At the DFT-PBE level, Cd4ZnO5 (I4/mmm) shows an E_form of -1.01 eV per atom.
According to DFT (LDA), In₂GaSb₃ (P3m1) (remark: doubtful: it includes the strain energy of another functional's geometry) has an E_form of -0.09 eV per atom.
According to DFT-r2SCAN, α-cristobalite SiO₂ has an E_form of -3.05 eV per atom. As measured, SiO2 (P41212) has a formation enthalpy of -907.8 kJ/mol (alpha cristobalite, 298 K).
At the DFT-PBE level, Ta₂Ni₂Ga (P4/mbm) shows an E_form of -0.24 eV per atom.
According to DFT (LDA), ilmenite NaBiO₃ (R3̄) has an E_form of -1.24 eV per atom.
According to r²SCAN+D3(BJ), Mo₃HfS₈ (P6̄m2) has an E_form of -1.14 eV per atom.
At the DFT-PBE level, Sc₂O₂Se (I4̄m2) shows an E_form of -2.79 eV per atom.
According to PET-OMAD-S (machine-learned potential), Sr2Pt5Cd5 (Amm2) has an E_form of -0.47 eV per atom.
According to PET-MAD-S 1.6 (machine-learned potential), MgCdHg2Se4 (Pmm2) has an E_form of -0.68 eV per atom.
According to MACE-MPA-0 (machine-learned potential), SnSrTi₂O₆ (Amm2) has an E_form of -2.86 eV per atom.
According to DFT-PBE, Ba₃Ti₂SnO₉ (Cmm2) (remark: doubtful: it includes the strain energy of another functional's geometry) has an E_form of -2.82 eV per atom.
At the PBE+U level, Na₄MnCu₃F₁₂ (Im3̄m) shows an E_form of -2.43 eV per atom.
According to DFT-PBE, Ga3SbPAs (P3m1) has an E_form of -0.25 eV per atom.
At the MACE-MPA-0 (machine-learned potential) level, ZrSiCSn (Pmn2₁) shows an E_form of -0.01 eV per atom.
According to DFT-r2SCAN, GeSi₃O₈ (C2/m) has an E_form of -2.64 eV per atom.
According to RPBE, SrCaRuO₄ (I4mm) (remark: doubtful: it includes the strain energy of another functional's geometry) has an E_form of -1.92 eV per atom.
According to DFT-r2SCAN, W6CoPt (P4/mmm) (remark: doubtful: it includes the strain energy of another functional's geometry) has an E_form of 0.19 eV per atom.
At the revTPSS level, SbGa₄As₅ (I4̄) shows an E_form of -0.09 eV per atom.
At the PBE+D3(BJ) level, MgZn2-type BaMg₂ (remark: doubtful: the cell isn't fully relaxed) shows an E_form of -0.14 eV per atom. When it is measured, the formation enthalpy is -6.4 kJ/mol (Laves phase).
According to TPSS, Bi2FeAlO6 (C2/m) (remark: doubtful: it includes the strain energy of another functional's geometry) has an E_form of -1.64 eV per atom.
According to PBE+U, Gd₂Ni₃In₉ (Cmcm) has an E_form of -0.24 eV per atom.
At the DFT-PBEsol level, PbRuO3 (Pm-3m) shows an E_form of -1.04 eV per atom.
According to MACE-MPA-0+D3(BJ) (machine-learned potential), LuNbO₄ (P4̄m2) has an E_form of -3.19 eV per atom.
At the MACE-MPA-0 (machine-learned potential) level, TaPdGe (P6̄2m) shows an E_form of -0.36 eV per atom.
According to DFT-PBEsol, anti-Ruddlesden-Popper Ba₄Sb₂O (remark: doubtful: it includes the strain energy of another functional's geometry) has an E_form of -1.52 eV per atom.
According to DFT-PBEsol, HfTi2VO8 (Pm) has an E_form of -2.99 eV per atom.
According to PBE+D3(BJ), TiSn₂Se₆ (P3̄m1) has an E_form of -0.59 eV per atom.
According to PBE+D3(BJ), Al₂SeS (P3̄m1) has an E_form of -0.78 eV per atom.
According to DFT-PBEsol, Ga₂Al₄SbAs₅ (P3m1) has an E_form of -0.31 eV per atom.
At the optB88-vdW level, Al2Ga2SbBi3 (Pm) shows an E_form of 0.03 eV per atom.
According to PET-OMat-S (machine-learned potential), RuZrTiN₃ (P3m1) has an E_form of -1.01 eV per atom.
At the PBE+U level, V4InO10 (C2/m) shows an E_form of -2.20 eV per atom.